CdSnO2 (Pm), neutral Cd vacancy (site 3 of 3), 24-atom cell, from the pure elements by MACE-MPA-0 (machine-learned potential) (remark: doubtful: it includes the strain energy of another functional's geometry) => defect formation energy 0.70 eV
ordered Ta0.2Nb0.8C (R-3m), neutral carbon monovacancy (V_C) (site 2 of 3), 40-atom cell, from the pure elements by DFT-r2SCAN => defect formation energy 0.46 eV
MnFe9Co2 (P4/mmm), neutral Fe vacancy (site 1 of 4), 24-atom cell, from the pure elements by DFT-PBEsol => defect formation energy 2.00 eV
ScAsSe (I4/mmm), neutral interstitial carbon atom (C_i), 30-atom cell, from the pure elements by DFT-PBEsol (remark: doubtful) => defect formation energy 4.01 eV
RuNi4Al5 (P4/m), neutral ruthenium-on-nickel antisite defect (Ru_Ni), 30-atom cell, from the pure elements by DFT-r2SCAN => defect formation energy -0.22 eV
Ba3MgAg3 (P-1), neutral barium monovacancy (V_Ba) (7-fold site), 28-atom cell, from the pure elements by r²SCAN+SOC (remark: doubtful: it includes the strain energy of another functional's geometry) => defect formation energy 1.66 eV
GeSi2 (P63/mmc), neutral silicon monovacancy (V_Si) (next to 4 Si), 36-atom cell, Si-rich by DFT-r2SCAN => defect formation energy 3.76 eV
ordered CdS0.875Se0.125 (R3m), neutral sulfur self-interstitial (S_i), 48-atom cell, from the pure elements by DFT-PBEsol => defect formation energy 1.60 eV